DFT results

| Compound | Symmetry | System | Functional | Result |
|---|---|---|---|---|
| Co3Al4 (10-11) | R-3m | 10.2 Å film | PBEsol+DMFT | largest persistent d-electron local moment in the paramagnet 0.725 Bohr magnetons; largest unscreened (instantaneous) d-shell local moment 1.453 Bohr magnetons; mass enhancement m*/m 1.850 |
| La4CSe3 | P2/c | neutral Se-on-C antisite, 32-atom cell | HSE06 | N(E) within ~0.4 eV of E_F 0.339 states/eV per atom |
| Y2PtNi3Si4 | P-4m2 | - | r2SCAN+SOC | N(E) within ~0.4 eV of E_F 0.443 states/eV per atom |
| Ti2Sn3SSe9 | Cm | - | HSE03 | calculated bandgap 0.0 eV |